Simulation summary

optB88-vdW//r2SCAN+rVV10 predicts that the reaction O-H* + MoF6 → O-MoF5* + HF on TiN(111) with a full monolayer of O at the next-layer N lattice sites and 1/3 ML H bonded to O (0.93 nm² cell) (remark: r2SCAN+rVV10 missed its lab check on barriers) has a TS energy relative to separated reactants of -0.65 eV.